DFT results

- hexagonal SiHBr3 [P63, hexagonal], at 8 GPa: HSE06+D3 (V − V0)/V0 -37.12 %
- rhombohedral Co-Pd compound CoPd3 [R-3m, rhombohedral], at 5 GPa: GGA-PBEsol (V − V0)/V0 -2.255 %
- tetragonal Bi4Ti3O12, at 7.5 GPa: r2SCAN meta-GGA (V − V0)/V0 -4.724 %
- tetragonal KLiSn4Cl10 (potassium lithium tin chloride) [I422, tetragonal], at 4.5 GPa: r2SCAN meta-GGA (V − V0)/V0 -15.25 %
- rhombohedral C6F15P [R-3, rhombohedral], at 4.5 GPa: HSE06+D3 (V − V0)/V0 -17.23 %
- rhombohedral Ag-Ni-In compound AgNi8In3 [R3m, rhombohedral], at 7.5 GPa: r2SCAN meta-GGA (V − V0)/V0 -4.135 %
- trigonal LiHf2Cl6 (lithium hafnium chloride) [P-31m, trigonal], at 1 GPa: r2SCAN meta-GGA (V − V0)/V0 -2.517 %
- C14 TiCr2, at 3 GPa: r2SCAN meta-GGA (V − V0)/V0 -1.368 %
- tetragonal Ir-Ni compound Ir8Ni [I4/mmm, tetragonal], at 10 GPa: r2SCAN meta-GGA (V − V0)/V0 -2.588 %
- rhombohedral OsBi6O12 (osmium bismuth oxide) [R-3, rhombohedral], at 12 GPa: r2SCAN meta-GGA (V − V0)/V0 -8.964 %
- tetragonal Sn2Ge2SSe3 [I4/mmm, tetragonal], at 3 GPa: r2SCAN meta-GGA (V − V0)/V0 -4.502 %
- rhombohedral Ti-V-Mo compound Ti2VMo2 [R-3m, rhombohedral], at 4 GPa: r2SCAN meta-GGA (V − V0)/V0 -2.172 %
- tetragonal Ti-Nb-Co compound Ti4NbCo5 [P4/mmm, tetragonal], at 8 GPa: GGA-PBEsol (V − V0)/V0 -3.498 %
- trigonal Y3P2Bi [P-3m1, trigonal], at 4 GPa: r2SCAN meta-GGA (V − V0)/V0 -4.579 %
- Ca3Ni8In [R3m], at 10 GPa: r2SCAN meta-GGA (V − V0)/V0 -7.165 %
- tetragonal Sc-Ni-Bi compound ScNiBi2 [P4/nmm, tetragonal], at 0.5 GPa: r2SCAN meta-GGA (V − V0)/V0 -0.672 %
- tetragonal Y-Li-In compound Y5LiIn4 [P4/mmm, tetragonal], at 4 GPa: r2SCAN meta-GGA (V − V0)/V0 -6.207 %
- rhombohedral Ta-Co-Ni-Al compound Ta8Co3NiAl12 [R-3m, rhombohedral], at 10 GPa: r2SCAN meta-GGA (V − V0)/V0 -4.741 %
- Ga5Al3Te3Se5 [P3m1], at 0.5 GPa: HSE06+D3 (V − V0)/V0 -2.925 %
- Mo2V2C3 [R3m], at 8 GPa: r2SCAN meta-GGA (V − V0)/V0 -2.550 %
- Mg2LaTaO6 [R-3], at 7.5 GPa: r2SCAN meta-GGA (V − V0)/V0 -4.153 %
- rhombohedral ordered Mg0.375Hg0.625S [R3m, rhombohedral], at 3 GPa: HSE06 hybrid DFT (V − V0)/V0 -4.511 %
- monoclinic HgPbSSe [P2/m, monoclinic], at 4.5 GPa: GGA-PBEsol (remark: doubtful: the reference from which the result counts may be unsound) (V − V0)/V0 -32.26 %
- rhombohedral Se [R-3m, rhombohedral], at 4 GPa: r²SCAN+D3(BJ) (V − V0)/V0 -10.59 %
- rhombohedral BaSrZr2O6 (barium strontium zirconium oxide) [R3m, rhombohedral], at 5 GPa: GGA-PBEsol (V − V0)/V0 -2.943 %
- tetragonal Co-Rh compound Co4Rh [I4/m, tetragonal], at 8 GPa: GGA-PBEsol (V − V0)/V0 -3.255 %
- trigonal InAl5As4P2 [P3m1, trigonal], at 6 GPa: HSE06 hybrid DFT (V − V0)/V0 -6.537 %
- HgI [I4/mmm], at 0.5 GPa: HSE06+D3 (V − V0)/V0 -4.122 %
- trigonal Sn7Si2C3 [P3m1, trigonal], at 2 GPa: r2SCAN meta-GGA (V − V0)/V0 -3.744 %
- Ni2AuIn2 [P3m1], at 8 GPa: r2SCAN meta-GGA (V − V0)/V0 -5.451 %
- tetragonal Ba2BiVN4 (barium bismuth vanadium nitride) [P4mm, tetragonal], at 8 GPa: r2SCAN meta-GGA (V − V0)/V0 -7.480 %
- tetragonal CHN, at 0.5 GPa: HSE06+D3 (V − V0)/V0 -6.630 %